Calculated properties

Task: estimate the PBEsol result for FeCo (100) in Cmmm (7.0 Å thick film).
Answer: E<sub>surf</sub> 2.90 J m⁻²